DFT results

Formula & Symmetry & Theory & Result \\
\hline
IrTa & Pmma & r2SCAN, from the Fermi surface & mean plasma frequency 5.34 eV \\
TcAs & Pnma & r2SCAN & formation energy -0.2 eV per atom \\